DFT results

- AgMg(110) coating on lanthanum aluminate (101̄4): r2SCAN+rVV10 with HSE06 band edges Φ_Bn 0.95 eV
- Au₂Bi in contact with 6H-SiC(0001): r2SCAN with HSE06 band edges (remark: this method failed its lab check) Φ_Bn 1.16 eV, Φ_Bp 1.75 eV
- orthorhombic dimolybdenum carbide (010)/rhombohedral magnesium titanate (101̄4) interface: r2SCAN+rVV10 with HSE06 band edges (remark: this method failed a lab check: a barrier's change between two metals on one substrate) Φ_Bn 0.82 eV, Φ_Bp 4.44 eV
- cobalt monosilicide in contact with InAlAs₂(110): r2SCAN with HSE06 band edges (remark: this method failed a lab check: a barrier's change between two contacts on one III–V crystal; this method failed a lab check: a barrier's change between two nitrides or other such compounds on Si or Ge) Φ_Bn 0.45 eV, Φ_Bp 0.91 eV
- trigonal dititanium oxide (011̄1)/tetragonal copper zinc germanium selenide (001) interface: r2SCAN+rVV10 with HSE06 band edges (remark: this method failed a lab check: a barrier's change between two metals on one substrate) Φ_Bn 0.37 eV, Φ_Bp 0.42 eV
- Ta₃Au in contact with boron phosphide (110): r2SCAN with HSE06 band edges (remark: this method failed its lab check) Φ_Bn 1.04 eV, Φ_Bp 0.90 eV
- Lu3Si5 on BP(001): r2SCAN with HSE06 band edges (remark: this method failed a lab check: a barrier's change between two contacts on one III–V crystal; this method failed a lab check: a barrier's change between two nitrides or other such compounds on Si or Ge) Φ_Bn 1.20 eV, Φ_Bp 0.75 eV
- α-FeSi₂ in contact with silicon(001), with interfacial Bi: r2SCAN with HSE06 band edges (remark: this method failed its lab check) Φ_Bn 0.63 eV, Φ_Bp 0.49 eV